Simulation summary

crystal; symmetry; system; functional; remark; result
rock-salt CrN; Fm-3m; Si substituting for Cr, 1 in 16; r²SCAN; "not the ground state; doubtful"; total spin moment per cell 44.42 μB
LaYAg₂(110) surface; Fm3̄m, #225; 7.8 Å film; GGA-PBEsol; doubtful; density of states within about 0.2 eV of the Fermi energy 1.179 states/eV per atom
Cr4AuGeC2; P-6m2; Sb substituting for Cr (site 2 of 2), 1 in 16; PET-OMat-S (machine-learned potential); -; substitutional energy 2.8 eV
Ta6Al7; R-3m; (10-11) surface, 4.4 Å film; HSE06; -; density of states within about 0.2 eV of the Fermi energy 0.508 states/eV per atom
MgGa₂Al₂(100) surface; I4/mmm, #139; 10.3 Å film; HISS; -; work function 4.4 eV
Zr₅NbAu₂; P4̄m2, #115; -; MACE-MPA-0 (machine-learned potential); -; "transverse wave speed c_T in a polycrystalline solid 2.176 km s⁻¹; Debye temperature from elastic constants 267.8 K"
Zr₄NbZn₃; P4/mmm, #123; vanadium replacing niobium, 1 in 4; r²SCAN; -; substitutional energy -0.2 eV
Pd2In; C2/m; (110) surface, 11.1 Å film; BLYP; -; computed energy gap 0.0 eV